At the r2SCAN meta-GGA level, the point defect Sr_K in Na4KI5 (Immm, no. 71) (1 in 5) (remark: doubtful) shows a substitution energy of 1.37 eV.

According to BEEF-vdW, the point defect Se_V in zircon-type VYO4 (1 in 6) (remark: doubtful: it includes the strain energy of another functional's geometry) has a substitution energy of 7.82 eV.